{"formula": "FeAs4", "sg": "C2/m", "xc": "HSE06 + SOC", "undoped Seebeck coefficient (300 K) [μV/K]": 61, "undoped Seebeck coefficient (600 K) [μV/K]": 3, "undoped Seebeck coefficient (900 K) [μV/K]": -6}
{"formula": "amorphous Ni80Ta9P6Al5", "xc": "DFT (r2SCAN)", "remark": "a learned potential made the glass; the density missed its lab check", "mean coordination by solid-angle shells": 12.130, "mean bond length by solid-angle shells [Å]": 2.513}
{"formula": "Mg2PaOsO8", "sg": "Cmmm", "xc": "r²SCAN shifted to the HSE06 gap", "direct absorption at 589 nm [per μm]": 33}
{"formula": "rhombohedral Sb2TeSe2(0001) on a SnSe(100) [Pnma] substrate", "xc": "r²SCAN+rVV10 with HSE06 band edges", "remark": "this method missed its lab check", "valence offset (film less substrate) [eV]": -0.23, "conduction offset (film less substrate) [eV]": -0.87}
{"formula": "BaSiN2", "sg": "Cmce", "case": "sulfur dopant on a nitrogen site (SN), 8f site at (0, 0.1, 0.42), most favorable growth conditions for the defect", "xc": "r²SCAN with HSE06 band edges", "remark": "further charges may be stable", "formation energy with Fermi level at valence band top (charge +1) [eV]": 0.89}
{"formula": "YAlO3", "sg": "Pnma", "xc": "vdW-DF-cx", "elastic constant C13 [GPa]": 132}
{"formula": "Ba3Si6O9N4", "sg": "P3", "xc": "DFT (r2SCAN)", "powder d [pm/V]": 0.33, "largest d with pump and harmonic polarised alike [pm/V]": 0.48, "Miller ratio [pm/V]": 0.034}
{"formula": "ordered MoTe0.5SeS0.5", "sg": "P3m1", "case": "electron transport", "xc": "HSE06 + SOC", "highest power factor over relaxation time (300 K) [×10¹⁰ W/(m K² s)]": 0.57, "highest power factor over relaxation time (600 K) [×10¹⁰ W/(m K² s)]": 1.4, "highest power factor over relaxation time (900 K) [×10¹⁰ W/(m K² s)]": 1.9}
{"formula": "Mg3AuGa", "sg": "C2/m", "xc": "DFT (r2SCAN)", "field gradient Vzz (Au) [×10²¹ V/m²]": 9.14, "field gradient's asymmetry (Au)": 0.92, "quadrupole coupling size (Au) [MHz]": 121, "highest NQR line (Au) [MHz]": 68.4}
{"formula": "Na3RhCl6", "sg": "P-31c", "case": "electrons", "xc": "r²SCAN + SOC", "remark": "The electrons are so heavy that they may hop rather than move in bands, which the calculation assumes", "highest power factor over relaxation time (300 K) [×10¹⁰ W/(m K² s)]": 9.2, "highest power factor over relaxation time (600 K) [×10¹⁰ W/(m K² s)]": 9.7}
{"formula": "Ba2CoIr", "sg": "R3m", "xc": "r²SCAN + SOC", "bound on the energy product [kJ/m³]": 8}
{"formula": "LaNiAu", "sg": "C2/m", "case": "197Au Mössbauer spectrum", "xc": "DFT (r2SCAN)", "quadrupole splitting (Au) [mm/s]": 3.69, "field gradient Vzz (Au) [×10²¹ V/m²]": 30.7, "field gradient's asymmetry (Au)": 0.93}
{"formula": "SrIr4P3", "sg": "P4/mmm", "xc": "DFT (r2SCAN)", "quadrupole coupling size (Ir) [MHz]": 146, "highest NQR line (Ir) [MHz]": 76.7}
{"formula": "Ca2GaGeP", "sg": "P21/m", "case": "electron transport", "xc": "HSE06 + SOC", "Seebeck coefficient at 600 K (doping 1e+18 per cm³) [μV/K]": 14}
{"formula": "BaCuBi", "sg": "P63/mmc", "xc": "r²SCAN + SOC", "remark": "The undoped crystal's own electrons and holes change the coefficient by 10 μV/K or more up to 10²⁰ per cm³ at 300 K, up to 10²⁰ at 600 K and up to 10²⁰ at 900 K, and the second set's often at heavier doping and lower temperature too. Those values, of which some even have their sign reversed, hang on the overlap, and on giving electrons and holes the same relaxation time. r2SCAN can close a real gap", "undoped Seebeck coefficient (c, 900 K) [μV/K]": -41}
{"formula": "Fe5Ni4Cu", "sg": "P-1", "xc": "r²SCAN + SOC", "orbital moments (spins along [0.20 1 0.21], Cu) [μB]": 0.006, "orbital moments (spins along [0.54 −0.74 1], Cu) [μB]": 0.008}
{"formula": "hexagonal SrTa4O11(11-20) covered by cubic CoSi(111)", "xc": "r²SCAN+rVV10", "interface dipole [eV]": 1.22}
{"formula": "Sc4Pt2Au", "sg": "R-3m", "case": "197Au Mössbauer spectrum", "xc": "DFT (r2SCAN)", "quadrupole splitting (Au) [mm/s]": 0.01, "field gradient Vzz (Au) [×10²¹ V/m²]": 0.104, "field gradient's asymmetry (Au)": 0.00}
{"formula": "ordered In0.75Al0.25As", "sg": "P-43m", "case": "antisite arsenic on the indium sublattice (AsIn)", "xc": "hybrid DFT (HSE06)", "zero phonon line (electron capture at charge +2) [eV]": 0.56, "relaxation energy (electron capture at charge +2) [eV]": 0.18, "mean phonon energy (electron capture at charge +2) [meV]": 26, "emission peak if radiative (electron capture at charge +2) [eV]": 0.38, "emission width at 300 K (electron capture at charge +2) [eV]": 0.24}
{"formula": "pyrochlore Cd2Os2O7", "case": "189Os Mössbauer spectrum", "xc": "DFT (r2SCAN)", "quadrupole coupling (Os) [mm/s]": -1.63, "field gradient Vzz (Os) [×10²¹ V/m²]": -2.28, "field gradient's asymmetry (Os)": 0.21}
{"formula": "CoPt5Cu4", "sg": "P4/mmm", "xc": "r²SCAN + SOC", "magnetic anisotropy constant [MJ/m³]": 2.09, "magnetic anisotropy energy [meV per magnetic atom]": 1.8, "magnetic anisotropy field [T]": 21, "magnetic hardness parameter": 6.58, "bound on the energy product [kJ/m³]": 12}
{"formula": "K6OBr3", "sg": "R-3c", "xc": "r²SCAN+rVV10", "calculated least direct gap [eV]": 0.87}
{"formula": "Cr2IrB2", "sg": "Immm", "xc": "DFT (r2SCAN)", "quadrupole coupling size (Ir) [MHz]": 338, "highest NQR line (Ir) [MHz]": 183, "field gradient's asymmetry (B)": 0.10}
{"formula": "matlockite-structured BiOCl(001)/Au(111) interface", "xc": "r²SCAN+rVV10 with HSE06 band edges", "electron barrier [eV]": 0.27}